DFT results

According to r2SCAN+SOC, Sc_Ca (12-fold site) in Ca₃Pd₉B₂Ge (space group No. 147) (1 in 9) (remark: doubtful: it includes the strain energy of another functional's geometry) has a ΔE_sub of -0.73 eV.